Calculated properties

Within GGA-PBEsol, Ba6NiZn (P-31c) is found to have a lowest optical phonon at the zone centre (negative if imaginary) of 24.24 cm⁻¹. Ba2RuZnO6 (Fm-3m) was studied in SevenNet-0 (machine-learned potential) (remark: not the ground state), where its lowest optical phonon at the zone centre (negative if imaginary) equals 83.61 cm⁻¹. Within r²SCAN+D3(BJ), CuLuP₂Se₆ (P3̄1c, trigonal) is found to have a volume of 24 Å³/atom. Within r2SCAN meta-GGA, SnTi₇ (I4/mmm, tetragonal) (keeping the V₇Sn lattice) is found to have a bulk modulus of 177 GPa. Within rVV10, TiMnFePt (F-43m) is found to have a Poisson's ratio (Hill average) of 0.363, a longitudinal speed of sound in a polycrystal of 4.850 km/s, a transverse speed of sound in a polycrystal of 2.248 km/s and an elastic Debye temperature of 311.3 K. Ga₂Zr₂Fe (P4/mbm, tetragonal) was studied in r2SCAN meta-GGA, where its energy of formation equals -0.5 eV/atom. AuCs₅O₂Se (P4/mmm, tetragonal) was studied in HSE06 hybrid DFT, where its calculated band gap equals 2.3 eV. delafossite CoPdO₂ (R3̄m, rhombohedral) (uniaxial [0001] strain of -1%) was studied in MACE-MPA-0 (machine-learned potential), where its volume equals 11 Å³/atom.